At the r²SCAN level, a single interstitial Nb atom in a-Hf41Si11N48 (initially placed in the largest voids and relaxed, averaged over sites) (remark: a learned potential made the glass) shows a Bader charge of Nb at its equilibrium site of 1.09 e, a volume of the Bader basin of Nb at its resting site of 15.7 Å^3, a magnetic moment of Nb at rest of 0 Bohr magnetons and a nearest-neighbor distance of Nb in the relaxed structure of 2.15 Å.